{"formula": "gaseous ZrClBr", "case": "name: bromochlorozirconium", "xc": "ωB97M-V//ωB97X-D3(BJ)", "remark": "not checked against measurements; a ground state's spin is unsure", "electron affinity (adiabatic) [eV]": 1.60, "E(neutral) − E(anion) at the anion's equilibrium geometry [eV]": 1.64}
{"formula": "BN (boron nitride)", "sg": "F-43m, no. 216", "case": "B-site As (AsB), neutral", "xc": "r2SCAN + T-matrix and Boltzmann transport", "remark": "this method missed its lab check", "300 K lattice thermal conductivity at a defect density of 1E17 cm-3 [W/mK]": 809, "lattice thermal conductivity at room temperature for a defect concentration of 1 × 10¹⁸ cm⁻³ [W/mK]": 767, "lattice thermal conductivity at room temperature for a defect concentration of 1 × 10¹⁹ cm⁻³ [W/mK]": 577, "lattice thermal conductivity at room temperature for a defect concentration of 1 × 10²⁰ cm⁻³ [W/mK]": 254, "lattice thermal conductivity (LTC) with 1 × 10^21 defects/cm^3 at room temperature [W/mK]": 79.0}
{"formula": "gaseous Zr(allyl)Cl3", "case": "name: (allyl)trichlorozirconium", "xc": "binary-encounter-Bethe (BEB) theory on Hartree-Fock orbitals with an ωB97M-V threshold", "remark": "not checked against measurements; Hartree-Fock's electronic state may differ from DFT's", "peak total electron-impact ionisation cross-section [Å²]": 19.6, "position of the maximum in the electron ionisation cross-section [eV]": 73}
{"formula": "beta-carborundum", "case": "Si-site Ni (NiSi), in its lowest form at each charge", "xc": "r²SCAN", "remark": "not checked against measurements", "P_min (q = 0), lowest principal value of the elastic dipole tensor Pij (P > 0 for expansion) [eV]": -2.6, "second-largest principal component of the elastic dipole tensor for charge state 0 (positive if the defect expands the lattice) [eV]": 4.5, "maximum eigenvalue of the elastic dipole tensor Pij for q = 0 (positive = expansive) [eV]": 4.5}
{"formula": "F-terminated m-HfO2(-111) (18.3 F nm⁻²)", "case": "reaction Hf* + 4 F* + 2 CH3OH(g) → Hf vacancy + HfF2(OCH3)2(g) + 2 HF(g) at a top Hf atom (originally bonded to already come out onto the surface, 6.3 Å from its site, and has 6 F), in a rebuilt form of the surface, 1.31 nm² cell", "xc": "rev-vdW-DF2//r2SCAN+rVV10", "remark": "r2SCAN+rVV10 missed its lab check on which materials etch; the surface has many rebuilt forms, and lower ones may exist; the surface is metastable, as it has a lower form", "net reaction energy per atom removed [eV]": 3.00}
{"formula": "amorphous Al2O3 film between (0001)-oriented ruthenium electrodes", "case": "O atom (bonded to 1 Al at 1.72 Å and 1 Ru at 1.95 Å with an angle of 116°; 1.9 Å into the amorphous Al2O3 from the electrode's outer plane) in a stack", "xc": "r2SCAN ΔSCF", "remark": "atoms' shifts narrowly missed their lab check; one small model of the interface; the stack has a lower, rebuilt form; the shift's zero is unsure by a few tenths of an eV", "O 1s XPS chemical shift referenced to the average binding energy of amorphous Al2O3 sites 3 to 5.5 Å from the metal [eV]": -2.21}
{"formula": "GaN:S (P63mc, [S] = 1.2×10²¹ cm⁻³, 2.78% of N sites)", "case": "periodic array of neutral dopants, at the undoped r2SCAN lattice, no spin-orbit coupling", "xc": "r²SCAN", "remark": "not checked against measurements", "EF − EC (undoped host with the same number of electrons in jellium) [eV]": 1.343}
{"formula": "a Ga dangling bond (backed by three N) near the interface of SiO2 on the polar faces of Al0.25Ga0.75N", "case": "0.6 Å into the Al0.25Ga0.75N from interface 1, the metal face, (0001), of Al0.25Ga0.75N against SiO2, total charge 0, reaction: Ga• + HCl → Ga-Cl + H", "xc": "HISS", "remark": "one path at one site in one model; the released atom ends up bonded, not free; an end point may not be fully relaxed; may include a change elsewhere in the stack; the path dips below its start; not checked against measurements", "energy of the initial state with respect to the neutral dangling bond plus free HCl [eV]": 0.54}
{"formula": "α-cristobalite SiO2(101) with 2.4 OSiMe3 and 2.4 OH per nm²", "case": "F atom (bonded to Hf; one of 4 alike) of intact adsorbed HfF4, coverage 0.61 per nm²", "xc": "HSE06 ΔSCF on r2SCAN+rVV10 geometries", "remark": "not checked against measurements; one of several forms of this termination", "ΔBE(F 1s) vs. F bonded to Hf in HfF4(g) [eV]": -2.46}
{"formula": "gaseous MoOCl(OEt)", "case": "name: chloro(ethoxo)oxomolybdenum", "xc": "CCSD(T)//ωB97X-D3(BJ)", "remark": "not checked against measurements", "vertical ionization potential [eV]": 8.33, "adiabatic ionisation energy [eV]": 8.01, "VEA [eV]": 1.39, "electron affinity (adiabatic) [eV]": 1.57, "E(neutral) − E(anion) at the anion's equilibrium geometry [eV]": 1.68}
{"formula": "5-layer stack of WS2 in AbA CaC BcB CaC AcA stacking", "case": "sites lettered from the bottom, anions in capitals", "xc": "LDA", "remark": "not checked against measurements", "avg. ESP at layer 2 atoms minus avg. ESP at layer 1 atoms (bottom-up numbering) [mV]": 91.0, "avg. ESP at layer 3 atoms minus avg. ESP at layer 2 atoms (bottom-up numbering) [mV]": 78.2, "avg. ESP at layer 4 atoms minus avg. ESP at layer 3 atoms (bottom-up numbering) [mV]": -78.4, "avg. ESP at layer 5 atoms minus avg. ESP at layer 4 atoms (bottom-up numbering) [mV]": -13.0}
{"formula": "gaseous CrI3", "case": "name: chromium triiodide", "xc": "binary-encounter-Bethe (BEB) theory on Hartree-Fock orbitals with an ωB97M-V threshold", "remark": "not checked against measurements; its ionization threshold is unsure; Hartree-Fock's electronic state may differ from DFT's", "electron-impact ionization rate constant (Maxwellian EEDF, Te = 2 eV) [m³/s]": 9.8e-16, "electron-impact ionization rate constant (Maxwellian EEDF, Te = 3 eV) [m³/s]": 6.9e-15, "electron-impact ionization rate constant (Maxwellian EEDF, Te = 5 eV) [m³/s]": 3.8e-14, "electron-impact ionization rate constant (Maxwellian EEDF, Te = 10 eV) [m³/s]": 1.6e-13}
{"formula": "(110)-oriented silicon in which every top surface atom carries one F atom", "case": "etch step (*Si)SiF3 + HF(g) → *SiH + SiF4(g) (HF breaking the last Si-Si back bond; once the site has reacted with 2 F2), 1.25 nm² cell", "xc": "r2SCAN+rVV10", "remark": "may include the relief of strain in an etched pit", "d(Si–H) of the new bond in the product [angstrom]": 1.48}
{"formula": "InP (indium monophosphide)", "case": "P-site Ga (GaP), net spin 0 μB at charge +4 and 1 μB at charge +3, in a metastable form at charge +3", "xc": "DD-r2SCAN", "remark": "it has rearranged away from the named sites; one charge is never the lowest (negative U)", "mass-weighted structural difference ΔQ = (Σ mi ΔR_i²)^½ between charge states +4 and +3 [amu^½ Å]": 5.32, "largest single-atom relaxation between charge states +4 and +3 [angstrom]": 0.42}
{"formula": "solid Nb(C8H5F3NO)(OiPr)4 (C8H5F3NO has SMILES [O-]C(=Cc1ccccn1)C(F)(F)F)", "case": "molecular crystal, space group P21/c, 4 formula units per primitive cell", "xc": "rev-vdW-DF2", "mean Nb-O bond length [angstrom]": 1.951, "mean Nb-N bond length [angstrom]": 2.388, "shortest F···H contact between neighbouring molecules [angstrom]": 2.41, "shortest C···H contact between neighbouring molecules [angstrom]": 2.77, "shortest O···H contact between neighbouring molecules [angstrom]": 2.53, "shortest Nb···C contact between neighbouring molecules [angstrom]": 4.33}
{"formula": "bare CoSi2(111), ending in a Si-Co-Si trilayer", "case": "S atom (bonded to H and C, and to Co of the surface) of intact adsorbed MeSH, coverage 0.91 per nm²", "xc": "RPBE ΔSCF on r2SCAN+rVV10 geometries", "remark": "its lab check passed, but had no case like this", "S 2p3/2 core-electron binding energy (CEBE) from EF on a scale anchored to one measured line [eV]": 163.68}
{"formula": "GdScO3 with the perovskite structure", "case": "stress-free, space group Pnma, pseudocubic axes a ≤ b ≤ c", "xc": "PBEsol", "a-axis length [angstrom]": 3.940, "b [angstrom]": 3.940, "lattice parameter c [angstrom]": 3.942, "V per formula unit [Å^3]": 61.12}
{"formula": "reaction 1/2 [RhCl3]2(g) + Si2H6(g) → RhSi(s) + SiHCl3(g) + 5/2 H2(g)", "xc": "ωB97M(2) with measured sublimation enthalpies and rev-vdW-DF2's formation energy of the solid", "remark": "the same calculation in ωB97M-V missed its lab check", "enthalpy change of the reaction at 298 K [eV]": -6.65}
{"formula": "the reaction Al(N(CH3)2)(Cp)* → Al(N(CH3)2)* + (Cp)* on Al/Ir-terminated IrAl(110)", "xc": "harmonic transition-state theory on r2SCAN+rVV10//rev-vdW-DF2", "remark": "the same calculation in rev-vdW-DF2 missed its lab check on barriers", "log10(kf/s⁻¹) at 200 °C": 8.2, "log10(kf/s⁻¹) at 300 °C": 9.2, "log10(kf/s⁻¹) at 400 °C": 9.9, "log₁₀(k_−1/s⁻¹), reverse step, per site with θ = 1 for each reacting adsorbate, T = 300 °C": 9.8}
{"formula": "reaction SnCl2Br(g) + e⁻ → SnClBr⁺(g) + Cl(g) + 2e⁻", "xc": "PBE0-D3(BJ)//ωB97X-D3(BJ)", "remark": "not checked against measurements", "thermochemical onset at 0 K [eV]": 11.56}
{"formula": "amorphous InGaZnO4 of low density (5.24 g/cm³)", "case": "Zn atom (bonded to 3 O at 1.87 to 1.96 Å), defect-free, quenched sample 3", "xc": "LAK on r2SCAN geometries", "remark": "such values missed their lab check; a learned potential made the glass", "C_Q(⁶⁷Zn) [MHz]": 47.0}
{"formula": "rutile tin(IV) oxide", "case": "Sn-site Mg (MgSn), charge +1, spin 3/2, about Cs symmetry, nucleus: Sn with 6 O at 2.01 to 2.16 Å, 2.16 Å from the atom with the most spin, mean of 2 alike", "xc": "r2SCAN on HSE06 geometries", "remark": "a lower, rearranged state exists; the ground state is unsure", "Voronoi spin population of the atom [electrons]": -0.008}
{"formula": "Ge(110) surface with H termination", "case": "reaction SiH2Cl2(g) + H* → SiHCl2* + H2(g) (exchange with a surface group; the two bonds swap partners) at a surface Ge atom, 1.36 nm² cell", "xc": "transition-state theory on RPBE//r2SCAN+rVV10", "remark": "not checked against measurements", "decadic logarithm of the rate per available site in 1/s, from the gas phase over the barrier, at 1 Torr and 300 °C": -20.4, "decadic logarithm of the rate per available site in 1/s, from the gas phase over the barrier, at 1 Torr and 400 °C": -17.1, "decadic logarithm of the rate per available site in 1/s, from the gas phase over the barrier, at 1 Torr and 500 °C": -14.6}
{"formula": "gaseous IrCp(PMe3)⁻", "case": "anion of: (cyclopentadienyl)(trimethylphosphine)iridium", "xc": "ωB97M-V//ωB97X-D3(BJ)", "spin degeneracy of the electronic ground state": 2}